First-principles data

| Compound | Symmetry | Case | Method | Remark | Result |
|---|---|---|---|---|---|
| L10 NiFe | P4/mmm | (110) surface, 5.2 Å film | DFT-r2SCAN | - | net spin moment 1.87 Bohr magnetons per atom |
| Sr5Ca3 | I4/mmm, No. 139 | La_Ca center (next to 2 Ca and 10 Sr), site fraction 1/12 | DFT-PBE | doubtful | c-axis lattice parameter 11.51 Å |